DFT results

Nb2WSeS5 (Cm) by r²SCAN+D3(BJ) -> average distance from Se to its 3 nearest neighbors 2.575 angstrom, average distance from S to its 3 nearest neighbors 2.465 angstrom
Hf2GeSb (P63/mmc) by r2SCAN -> a 3.933 angstrom, cell parameter along the c axis 13.14 angstrom
Sr3Si5 (P31m) by HSE06 -> density of electronic states g(E) within roughly 0.4 eV on either side of the Fermi level 0.259 states/eV per atom
Mn2Ni4Zn3(001) surface (C2/m), 7.4-Å-thick slab by HISS (remark: doubtful) -> work function Φ 4.12 eV
Fr2RbNbTe4 (I-42m), neutral antisite rubidium on the francium sublattice, 32-atom supercell by DD-r²SCANH -> calculated largest spacing between adjacent energy levels near the Fermi level 2.698 eV, calculated HOMO-LUMO gap 2.698 eV
Fe5Co3 (I4/mmm), (100) surface, 9.9 Å film by HISS (remark: doubtful: the cells may be in different spin or electronic states, so their differences needn't come from the stated change) -> net magnetic moment μ 2.58 μB/atom
MnAu3, (0001) film, about 9 Å thick, with Pd for the outermost Au by HSE06 -> net magnetic moment μ 1.22 μB/atom
Pd3AsSe(001) surface (C2/m), 12.8-Å-thick slab by HSE03 -> work function Φ 4.91 eV
Ag2HgSI2 (Cmc21) by PBEsol -> GH 7.09 GPa, Hill-averaged Young's modulus 19.77 GPa, Poisson's ratio (Voigt–Reuss–Hill average) 0.393, polycrystalline longitudinal elastic wave velocity vl 2.500 km s⁻¹, polycrystalline shear wave velocity 1.049 km s⁻¹, elastic-constant Debye temperature TD 113.5 K
La3PSe2 (Immm) by r²SCAN+SOC -> density of electronic states g(E) within roughly 0.2 eV on either side of the Fermi level 0.447 states/eV per atom
Pb2Sn2Te3Se (Cm) by r²SCAN+rVV10 (remark: doubtful: the cell and its end members may not have kept one structure) -> excess enthalpy over a mechanical mixture of P21/m PbSnSe2 and P21/m PbSnTe2 35.40 meV/atom
Ni4Al (Imma) by PBEsol -> a 3.793 angstrom, lattice parameter b 4.855 angstrom, cell parameter along the c axis 11.86 angstrom, theoretical density 7.960 g/cc, mean NN distance 2.349 angstrom, shortest interatomic contact 2.275 angstrom
AlBNP (Pmc21), neutral vacancy on the aluminum sublattice, 64-atom supercell by r2SCAN (remark: doubtful: the moment doesn't fit the electron count, so bands are partly filled on this k-mesh) -> total magnetization of the cell 1.33 μB, largest local magnetic moment (spin contribution) 0.280 μB
LaCuIn2, (001)-oriented film, film thickness ~11 Å, plane indexed on the ordered lattice, Ga replacing the outermost In atoms by HSE06 -> calculated band gap 0.00 eV
RuPt5Pd4 (P4/mmm), (110) surface, 3.9 Å film by HSE06 (remark: doubtful: it includes the strain energy of another functional's geometry) -> surface energy 1.94 J/m²
Sn2ZrF8 (C2/m), bismuth on the tin site, substitution level 1/6 by r²SCAN+rVV10 (remark: doubtful: differences from other cells or methods may come from unequal k-meshes, smearings or other settings) -> largest local magnetic moment (spin contribution) 0.211 μB
Ba4TaRu3O12 (R-3m), neutral vacancy on the oxygen sublattice (next to 2 Ru), 40-atom cell, μi = μi(pure element) by r2SCAN -> formation energy E_f 3.64 eV
Cs2PbF2Cl2(100) surface (I4/mmm), 9.7-Å-thick slab by PBEsol -> conduction band minimum below the vacuum level 1.53 eV
Zr2Pt3Si4 (Cmce) by SevenNet-l3i5 (machine-learned potential) -> lowest Γ-point phonon frequency excluding acoustic modes (imaginary reported as negative) 13.92 cm⁻¹
HgS(001) surface (P42/mnm), 12.5-Å-thick slab by LDA -> conduction band minimum below the vacuum level 5.35 eV
In2Al2PSbAs2 (Cmm2) by HSE06 -> average distance from Sb to its 4 nearest neighbors 2.680 angstrom
Cd2GeSe4 (I-42m), neutral antisite germanium on the cadmium sublattice, 35-atom supercell by DD-RSH-CAM -> calculated largest spacing between adjacent energy levels near the Fermi level 1.891 eV, calculated HOMO-LUMO gap 1.891 eV
Tl3Sb2AsTe6 (C2/m) by PBEsol (remark: doubtful: it relaxed to a cell whose proportions differ from the given one's by over 8%) -> E_f -0.17 eV per atom
ZrS2I2 (C2/m) by HSE06+D3 -> a 7.283 angstrom, lattice parameter b 12.36 angstrom, cell parameter along the c axis 7.623 angstrom, theoretical density 4.201 g/cc, mean NN distance 2.508 angstrom, conventional unit-cell parameter β 109.5 deg
Ag3AuSn2S4Te2 (P1) by B3PW91 (remark: doubtful: it includes the strain energy of another functional's geometry) -> excess enthalpy over a mechanical mixture of Cmc21 Ag2SnS2Te and Cmc21 Au2SnS2Te 11.06 meV/atom
NiB(110) surface (I41/amd), 5.2-Å-thick slab by HSEsol -> work function Φ 5.50 eV
Ca2BiF(100) surface (P4/nmm), 11.6-Å-thick slab by optB88-vdW -> surface energy 0.80 J/m²
Nb6Mo (C2/m), (100) surface, 10.2 Å film by SOGGA -> work function Φ 3.96 eV
Pd6AlSn2 (P-62m) by r2SCAN -> a 7.019 angstrom, cell parameter along the c axis 3.436 angstrom
Mn3FeIr12 (Im-3m) by SevenNet-0 (machine-learned potential) -> elastic-constant Debye temperature TD 271.2 K
Mg4La2PtAg(110) surface (Amm2), 5.8-Å-thick slab by HSEsol -> density of electronic states g(E) within roughly 0.2 eV on either side of the Fermi level 0.598 states/eV per atom
BaSe3(001) surface (Cmcm), 8.8-Å-thick slab by r²SCAN+D4 -> conduction band minimum below the vacuum level 3.67 eV